Ca2Rh (I4/mcm, no. 140) by HISS+SOC → density of states N(E) averaged over approximately EF ± 0.2 eV 0.444 states/eV per atom
PtPd5As (P4/mmm) by LDA+SOC → density of states N(E) averaged over approximately EF ± 0.2 eV 0.726 states/eV per atom
AlP (I4mm, no. 107) by HSE06 → density of states N(E) averaged over approximately EF ± 0.2 eV 0.215 states/eV per atom, average Fermi velocity 7.811 10⁵ m/s
HfTiAl6 (P4/mmm) by PBEsol+SOC → density of states N(E) averaged over approximately EF ± 0.2 eV 0.555 states/eV per atom